Within hybrid DFT (HSE06), a missing Ge atom close to the GeO2/Ge(001) heterointerface (3.5 Å into the Ge from interface 1, at a site bonded to 4 Ge) (remark: one site in one model; one charge is only metastable; this method missed its lab check) is found to have a -3/-4 trap level above the germanium valence band edge of 1.01 eV, a (-3/-4) charge transition level below the CBM of Ge of -0.34 eV, a Fermi level above the amorphous GeO2 VBM at which charge states -3 and -4 have equal formation energy of 4.55 eV and a trap depth below the conduction band of amorphous GeO2, -3/-4 transition of 0.64 eV.
Within TASK, interstitial H near the interface of HfO2 on Ge(001) (0.2 Å into the Ge from interface 1, the upper (001) face of Ge against HfO2, bonded to 1 O at charge +1, bonded to 1 O at charge -1) (remark: one site in one model; one charge is only metastable; includes a wider rearrangement of the stack; the H stays a proton, with its electrons on the stack's own atoms; the same calculation in HSE06 missed its lab check) is found to have a +1/-1 trap level above the germanium valence band edge of 1.13 eV.